First-principles data

Sn5GeSi3C (Cm), -4.5% biaxial strain in the (001) plane, other dimensions held
functional: rVV10
density of states within about 0.2 eV of the Fermi level: 0.063 states/eV per atom

Rh2Sn3Pb (Fmm2)
functional: TPSS
density of states within about 0.2 eV of the Fermi level: 0.427 states/eV per atom

TaHfS3Se (P3m1, No. 156)
functional: vdW-DF-cx
density of states within about 0.2 eV of the Fermi level: 0.400 states/eV per atom

MgTaPt2 (P4/mmm, No. 123)
functional: TPSS
density of states within about 0.2 eV of the Fermi level: 0.372 states/eV per atom
mean Fermi velocity: 6.621 10⁵ m/s

HfPdZn2 (P4/mmm)
functional: DFT-HSE06
density of states within about 0.2 eV of the Fermi level: 0.518 states/eV per atom
mean Fermi velocity: 5.890 10⁵ m/s
elastic constant C11: 146.2 GPa
elastic constant C12: 149.7 GPa
elastic constant C13: 81.17 GPa
elastic constant C33: 172.2 GPa

ScCo2Al (Fm-3m, No. 225)
functional: v2-sregTM
density of states within about 0.2 eV of the Fermi level: 0.139 states/eV per atom

cubic Nb3Sn, +1% uniaxial strain along [111]
functional: DFT (LDA)
density of states within about 0.2 eV of the Fermi level: 1.484 states/eV per atom

W2CSi (Pmc21, No. 26), on the lattice of Ti2CSi
functional: DFT-r2SCAN
density of states within about 0.2 eV of the Fermi level: 0.460 states/eV per atom

Ti2CuAl3 (Pm, No. 6)
functional: r2SCAN+D3(BJ)-ATM
density of states within about 0.2 eV of the Fermi level: 0.499 states/eV per atom

Y3CuZn2 (P4/mmm, No. 123)
functional: DFT-r2SCAN
density of states within about 0.2 eV of the Fermi level: 0.758 states/eV per atom
Drude plasma energy (mean over directions): 3.898 eV
Drude plasma energy (in the basal plane): 4.071 eV
Drude plasma energy (along c): 3.529 eV
resistivity times mean free path, ρλ (mean over directions): 14.03 10⁻¹⁶ Ω m²
resistivity times mean free path, ρλ (in the basal plane): 13.01 10⁻¹⁶ Ω m²

CaCdAl4 (F-43m, No. 216)
functional: revTPSS
density of states within about 0.2 eV of the Fermi level: 0.490 states/eV per atom

ScRh2PtB (P4/mmm), on the lattice of ScRh2NiB
functional: DFT-HSE06
density of states within about 0.2 eV of the Fermi level: 0.038 states/eV per atom

BaAuZn2 (R3m)
functional: DFT-HSE06
density of states within about 0.2 eV of the Fermi level: 0.421 states/eV per atom
mean Fermi velocity: 7.282 10⁵ m/s

MnAu5 (P-62m), at 6 GPa
functional: LDA (VWN)
density of states within about 0.2 eV of the Fermi level: 0.449 states/eV per atom
spin polarisation near the Fermi level: -31.76 %
largest spin moment on one atom: 3.957 μB

CaPd2SiAs (I4mm)
functional: DFT (LDA)
density of states within about 0.2 eV of the Fermi level: 0.487 states/eV per atom

2H-NbSe2
functional: DFT-r2SCAN
density of states within about 0.2 eV of the Fermi level: 0.928 states/eV per atom